Calculated properties

According to r²SCAN+rVV10, a bilayer of α-In2Se3-type Al2Se3 (fourfold side down) on α-In2Se3-type Al2Se3 (fourfold side up) in AcBbA AbBcA stacking (sites lettered from the bottom, anions in capitals) (remark: not checked against measurements) has an interlayer sliding energy measured from the AcBbA BcCaB registry of 64.53 meV per unit cell and a distance from the top atomic plane of the lower layer to the bottom atomic plane of the upper layer of 3.986 angstrom.